DFT results

rSCAN predicts that KNbO₃ (P4mm, tetragonal) (ε_[001] = -1.5%, uniaxial) has an E(ε) − E(0) of 1.109 meV/atom and a uniaxial normal stress (compression negative) of -1.716 GPa.
DFT-LDA gives Pb₃O₄ (Pbam, orthorhombic) (+1.5% equibiaxial strain in (100)) an E(ε) − E(0) of 3.209 meV/atom and a half-trace of the in-plane stress tensor (compression negative) of 2.255 GPa.
MACE-MPA-0 (machine-learned potential) gives Mn₂CoSn (F-43m, cubic) (uniaxial [111] strain of +2.4%, laterally clamped) an E(ε) − E(0) of 5.941 meV/atom and a uniaxial normal stress (compression negative) of 5.539 GPa.
MS1 gives ordered Mg₀.₅Zn₀.₅S (P3m1, trigonal) (uniaxial [1-100] strain of +3%, laterally clamped) an E(ε) − E(0) of 6.822 meV/atom and a uniaxial normal stress (compression negative) of 3.199 GPa.
PET-OMAD-S+D3(BJ) (machine-learned potential) gives ordered Al₀.₈Ga₀.₂N (Immm, orthorhombic) (-1.2% equibiaxial strain in (001)) an E(ε) − E(0) of 4.893 meV/atom and a half-trace of the in-plane stress tensor (compression negative) of -8.030 GPa.
MS0 gives MgCu₂SnSe₄ (I-4, tetragonal) (under +4.5% shear between [110] and [001]) an E(ε) − E(0) of 5.214 meV/atom and a shear stress τ of 1.492 GPa.
DFT-LDA gives InGeS₃ (C2/m, monoclinic) (-1% equibiaxial strain in (001)) an E(ε) − E(0) of 0.909 meV/atom and a half-trace of the in-plane stress tensor (compression negative) of -0.703 GPa.
PET-OMAD-S (machine-learned potential) predicts that AgMg2GaO4 (I-42m) (+1.12% shear strain between [001] and [100]) has an E(ε) − E(0) of 0.224 meV/atom and a shear stress τ of 0.514 GPa.
DFT-LDA predicts that Ge₂N₂O (Cmc2₁, orthorhombic) (ε_[010] = +2%, uniaxial) has an E(ε) − E(0) of 2.266 meV/atom and a uniaxial normal stress (compression negative) of 2.989 GPa.
r2SCAN+rVV10 predicts that pyrite-type MgO₂ (-1% equibiaxial strain in (001)) has an E(ε) − E(0) of 2.165 meV/atom and a half-trace of the in-plane stress tensor (compression negative) of -3.305 GPa.
GGA-PBEsol gives CuPN2 (I-42d) (-2.4% biaxial strain in the (110) plane, other dimensions held) an E(ε) − E(0) of 19.77 meV/atom and a half-trace of the in-plane stress tensor (compression negative) of -14.70 GPa.
MACE-MPA-0+D3(BJ) (machine-learned potential) predicts that RbK₂LaBr₆ (R3, rhombohedral) (-0.5% equibiaxial strain in (0001)) has an E(ε) − E(0) of 0.126 meV/atom and a half-trace of the in-plane stress tensor (compression negative) of -0.097 GPa.
DFT-LDA predicts that Te₄As₃PI₄ (P3m1, trigonal) (uniaxial [1-100] strain of +2.4%, laterally clamped) has an E(ε) − E(0) of 3.825 meV/atom and a uniaxial normal stress (compression negative) of 1.750 GPa.
SCAN gives cubic CdTe (under +2.25% shear between [001] and [110]) an E(ε) − E(0) of 0.940 meV/atom and a shear stress τ of 0.451 GPa.
PBEsol+D3(BJ) predicts that InGa2N3 (P3m1) (+2.4% biaxial strain in the (0001) plane) has an E(ε) − E(0) of 14.43 meV/atom and a half-trace of the in-plane stress tensor (compression negative) of 7.388 GPa.
PET-OMAD-S+D3(BJ) (machine-learned potential) gives BAl₄As₄Sb (I-4m2, tetragonal) (under +1.5% shear between [100] and [001]) an E(ε) − E(0) of 0.677 meV/atom and a shear stress τ of 0.685 GPa.
r²SCAN predicts that Na₂ThP₂ (P-3m1, trigonal) (uniaxial [0001] strain of +4.5%, laterally clamped) has an E(ε) − E(0) of 8.580 meV/atom and a uniaxial normal stress (compression negative) of 2.217 GPa.
rVV10 predicts that α-As₂Te₃ (C2/m, monoclinic) (-1% equibiaxial strain in (001)) has an E(ε) − E(0) of 1.108 meV/atom and a half-trace of the in-plane stress tensor (compression negative) of -0.597 GPa.
GGA-PBEsol predicts that SrGeP2O8 (C2/m) (-1% uniaxial strain along [010]) has an E(ε) − E(0) of 0.848 meV/atom and a uniaxial normal stress (compression negative) of -2.227 GPa.
DFT-LDA predicts that ScNiAs (F-43m, cubic) (-1.5% equibiaxial strain in (001)) has an E(ε) − E(0) of 6.133 meV/atom and a half-trace of the in-plane stress tensor (compression negative) of -4.199 GPa.
PET-OMAD-S (machine-learned potential) gives CsRbSn2O3 (R-3m) (-1.6% biaxial strain in the (10-10) plane) an E(ε) − E(0) of 2.295 meV/atom and a half-trace of the in-plane stress tensor (compression negative) of -0.957 GPa.
r²SCAN gives Li₂PtH₆ (Fm-3m, cubic) ((001) biaxial strain, ε_∥ = +3.6%, ε_⊥ = 0) an E(ε) − E(0) of 5.011 meV/atom and a half-trace of the in-plane stress tensor (compression negative) of 2.473 GPa.
r²SCAN predicts that ordered Mg₀.₂₅Cd₀.₂₅Zn₀.₅S (Cm, monoclinic) (+1.6% equibiaxial strain in (001)) has an E(ε) − E(0) of 3.004 meV/atom and a half-trace of the in-plane stress tensor (compression negative) of 1.374 GPa.
r²SCAN predicts that BiAsO4 (I41/a) (-1.5% biaxial strain in the (110) plane, other dimensions held) has an E(ε) − E(0) of 6.014 meV/atom and a half-trace of the in-plane stress tensor (compression negative) of -5.278 GPa.